DFT-HSE06 run on β-silicon nitride, defect pair of a carbon substitutional on silicon and a hafnium substitutional on silicon (C_Si–Hf_Si), charge -1, spin 1/2, about Cs symmetry, nucleus: Hf with 5 N at 2.01 to 2.30 Å, part of the defect, 2.97 Å from the atom with the most spin finished: spin-up minus spin-down electron count in the atom's Voronoi cell = 0.032 electrons, s-orbital spin population in the atom's PAW sphere = 0.002 electrons, p-projected spin magnetization within the atom's PAW sphere = 0.001 electrons, d-orbital spin population in the atom's PAW sphere = 0.034 electrons